Crystal	Symmetry	System	Method	Remark	Result
Cl2 Cs2 F4 Pt1	I4/mmm	-	DFT-HSE06	-	cell volume per atom 24.4 A^3/atom
Fe1 La2 O6 Sn1	R3̄	(112̄0) face, 11.6 Å film	DFT-r2SCAN	not the ground state	maximum local spin moment 3.992 μB